Calculated properties

Sr3AsBr3 (Pm-3m) by optB88-vdW -> enthalpy of formation -2.29 eV atom⁻¹
As2Sb2S3Te3 (R-3m) by r2SCAN+D3(BJ) -> enthalpy of formation -0.03 eV atom⁻¹
Y2Ir3Ga intermetallic (R-3m) by SCAN+rVV10 (remark: doubtful: it includes the strain energy of another functional's geometry) -> enthalpy of formation -0.96 eV atom⁻¹
BaPtCd3 (I4mm) by SevenNet-l3i5 (machine-learned potential) -> enthalpy of formation -0.45 eV atom⁻¹
Ta2CrMn3 intermetallic (R-3m) by vdW-DF2 -> enthalpy of formation -0.20 eV atom⁻¹
Bi2Sr2O2Te3 (C2/m) by r2SCAN -> enthalpy of formation -1.53 eV atom⁻¹
YCu4Si2 (I4/mmm) by TM (remark: doubtful: it includes the strain energy of another functional's geometry) -> enthalpy of formation -0.24 eV atom⁻¹
AlGa3PAs3 (R3m) by TM -> enthalpy of formation -0.34 eV atom⁻¹
zincblende BeO by RPA@r2SCAN -> enthalpy of formation -3.07 eV atom⁻¹ [experiment: BeO (P63mc): formation enthalpy -143.1 kcal/mol (298 K)]
V4C2AsSe (P-6m2) by r2SCAN+SOC -> enthalpy of formation -0.66 eV atom⁻¹
Al3GaAs2Sb2 (P3m1) by r2SCAN -> enthalpy of formation -0.36 eV atom⁻¹
Ba3Y4O9 (R3) by LDA (remark: doubtful: it includes the strain energy of another functional's geometry) -> enthalpy of formation -3.53 eV atom⁻¹
Rh2Fe2Ba2SbAs3 (C2) by r2SCAN+rVV10 -> enthalpy of formation -0.61 eV atom⁻¹
In7AlAs8 (indium aluminum arsenide) (R3m) by PBEsol -> enthalpy of formation -0.21 eV atom⁻¹
CuPSe (Pnma) by PBEsol+D3(BJ) (remark: doubtful: it includes the strain energy of another functional's geometry) -> enthalpy of formation -0.06 eV atom⁻¹
Ag2PbCdCl6 (silver lead cadmium chloride) (R3) by LDA -> enthalpy of formation -1.14 eV atom⁻¹
MgBaSbH (P3m1) by PBEsol -> enthalpy of formation -0.77 eV atom⁻¹
CsAgBr2 (cesium silver bromide) (P4/nmm) by r2SCAN -> enthalpy of formation -1.36 eV atom⁻¹
SrAl4 intermetallic (I4/mmm) by LDA -> enthalpy of formation -0.25 eV atom⁻¹
Ti3W2 intermetallic (R-3m) by HSE06 -> enthalpy of formation 0.03 eV atom⁻¹
MgZrRhIn intermetallic (F-43m) by HSE06 (remark: doubtful: it includes the strain energy of another functional's geometry) -> enthalpy of formation -0.50 eV atom⁻¹
WC-type ZrTe by AM05 -> enthalpy of formation -0.98 eV atom⁻¹
AlP (aluminum phosphide) (P4_2/mnm) by HSE06 (remark: doubtful: it includes the strain energy of another functional's geometry) -> enthalpy of formation -0.66 eV atom⁻¹ [experiment: AlP (F-43m): formation enthalpy -166.5 kJ/mol, or -0.8628 eV/atom (single crystal, 298 K)]
Sc3CoAu2 intermetallic (P4/mmm) by BLYP -> enthalpy of formation -0.73 eV atom⁻¹